DFT results

With DFT-PBEsol, we obtain for Ba4Cu8Te5Se3 in Pm an average distance from Te to its 4 nearest neighbors of 2.628 Å.

With DFT-PBEsol, we obtain for Pd2ScLa in P4/mmm a near-Fermi-level density of states (DOS, window half-width ≈ 0.2 eV) of 0.933 states/eV per atom, an avg. Fermi velocity v_F of 4.219 10⁵ m/s, a G_Hill of 23.97 GPa, an aggregate Young's modulus Y (VRH) of 66.33 GPa, an elastic stiffness c11 of 117.9 GPa and an elastic stiffness c12 of 77.46 GPa.

Calculations on Zn-site In in TiZnSiO5 in Cc (1-in-4 replacement) with GAM (remark: doubtful: it includes the strain energy of another functional's geometry) yield a substitution energy E_sub of 1.3 eV.

Calculations on Co-site Mn (next to 6 Co, 2 Ir and 4 W) in Co2IrW in Ama2 (1-in-16 replacement) with hybrid DFT (HSE06) yield a near-Fermi-level density of states (DOS, window half-width ≈ 0.4 eV) of 0.335 states/eV per atom, a spin polarization near the Fermi level of 30.83 % and a largest on-site spin moment of 3.463 μ_B.

With DFT (r2SCAN), we obtain for Al substituting for Pt in fluorite-type PtSn2 in Fm-3m (1 in 8) (remark: doubtful) a near-Fermi-level density of states (DOS, window half-width ≈ 0.4 eV) of 0.382 states/eV per atom.

Calculations on ZnGa2S2TeSe in P1 with PET-OMat-S (machine-learned potential) yield an E_f of -0.6 eV atom⁻¹.

With DFT (r2SCAN), we obtain for the (100) surface of SrNiAs2 in Cmcm (8.7 Å film) a calculated band gap of 0.0 eV.

Calculations on Pb substituting for Ga in CaYRhGa in Amm2 (25% Pb) with hybrid DFT (HSE06) yield a near-Fermi-level density of states (DOS, window half-width ≈ 0.4 eV) of 0.583 states/eV per atom.

Calculations on Ba2Te2Se3S in Amm2 with DFT-PBEsol yield a near-Fermi-level density of states (DOS, window half-width ≈ 0.4 eV) of 0.212 states/eV per atom and a formation energy referenced to the P4mm phases of BaTeSe2 and BaTeS2 of 6.026 meV per atom.

Calculations on a neutral vacant As site in Mg2BaAs2 in I4/mmm (pure-element reservoirs, 45-atom supercell) with AM05 (remark: doubtful: it includes the strain energy of another functional's geometry) yield a formation enthalpy of 2.8 eV.

With rSCAN, we obtain for Fe3Ti3As2P in P-6 (remark: doubtful: it includes the strain energy of another functional's geometry) a formation energy referenced to the P-62m phases of TiFeP and TiFeAs of 2.145 meV per atom.

With DFT (r2SCAN), we obtain for the (110) surface of AuO in P2_1/c (t_film = 10.9 Å) a surface energy of 1.2 J/m^2.